In3Al2P2As3 (Cm) by DFT (PBEsol) -> formation energy per atom -0.3 eV per atom
CsLi3S2 (P-3m1), P substitutional on S (PS), substituted fraction x = 1/12 by r2SCAN meta-GGA -> ΔE_sub 3.6 eV
BiSb3Se3Te3 (Cm), sheet, 1 layer by HSE06@PBE -> computed energy band gap 1.0 eV
RhAl3(110) surface (P4/mmm), thickness t = 10.1 Å by r2SCAN meta-GGA -> work function Φ 4.6 eV
Pd3Ga7 (Im-3m) by r2SCAN meta-GGA -> density of states N(E) averaged over approximately EF ± 0.4 eV 0.232 states/eV per atom
lithium zinc thiophosphate (I-4), Sn substitutional on P (SnP), substituted fraction x = 1/5 by DFT (PBEsol) (remark: doubtful) -> net magnetic moment of the simulation cell (spin only) 0.461 μ_B, highest spin magnetic moment among all atomic sites 0.034 μ_B
Cu2AlGaSe4 (I-4), Bi substitutional on Se (BiSe), substituted fraction x = 1/16 by PET-OMat-S (machine-learned potential) -> ΔE_sub 2.2 eV
Sb2SeTe2 (R3m), 2D sheet, 1 layer thick by r²SCAN+D3(BJ) (remark: doubtful) -> electron affinity 4.0 eV
IrCoSi2 (P21), (001) surface, 18.5 Å film by HSEsol -> computed energy band gap 0.0 eV
germanium diselenide(010) surface (Fdd2), thickness t = 16.1 Å by DFT (PBE) -> electron affinity 4.7 eV
ScGaO3(11-20) surface (R3c), thickness t = 10.3 Å by HSE06 hybrid DFT -> computed energy band gap 4.8 eV
TiTa3Al2C2 (P3m1), neutral missing Ti atom (VTi), 32-atom host supercell, chemical potentials taken from the elemental phases by SevenNet-0 (machine-learned potential) -> ΔEf 4.2 eV